DFT results

When tin-site chromium (Cr_Sn) in rutile O2Sn (charge-neutral, N↑ − N↓ = 2) is calculated with DFT (r2SCAN), the Cr self-force constant along the softest principal axis is 17.9 eV/Å², the intermediate principal value of the onsite force-constant tensor Φii of the chromium atom is 19.7 eV/Å² and the on-site spring constant k_max of chromium in the direction of greatest stiffness is 27.5 eV/Å².